Simulation summary

Within a collision-limit estimate on CCSD(T)//PBE0-D3(BJ), the gas-phase reaction LaCp2(NHtBu) → LaCp2 + NHtBu (remark: not checked against measurements; a large T1 diagnostic) is found to have an upper limit of log10 k∞ (k∞ in s⁻¹) at 200 °C of -21.3, an upper limit of log10 k∞ (k∞ in s⁻¹) at 300 °C of -14.0 and an upper limit of log10 k∞ (k∞ in s⁻¹) at 400 °C of -8.8.
An N atom (in C2H6N; bonded to 2 C, and to Hf of the surface) of the adsorbed product of the step ZrCp(NMe2)3 → Zr(C5H5)(NMe2)2* + NMe2* on bare (1̄11) surface of monoclinic HfO₂ (adsorbate coverage of 0.76 per nm²) was studied in HSE06 ΔSCF on r2SCAN+rVV10 geometries (remark: not checked against measurements; the product may have lower forms), where its N 1s chemical shift relative to N bonded to 2 C and Zr in gaseous cyclopentadienyltris(dimethylamido)zirconium, averaged over 3 such atoms equals -0.66 eV.